- α-cristobalite SiO2(101) with 4.9 single silanols per nm², band of the Ru-C stretch of CH bonded to two C and Ru (mixed with the skeletal bend at C bonded to three C and Ru; skeletal bend at Ru bonded to five C and two O; one mode per cell) at the reacting site after the step O-H* + Ru(EtCp)(dmpd) → O-Ru(dmpd)* + EtCpH (dmpd = 2,4-dimethylpentadienyl), 1.6 nm² cell: rev-vdW-DF2 (remark: not checked against measurements; the product may have lower forms) infrared intensity (per cell, field normal to the surface) 0.0 km/mol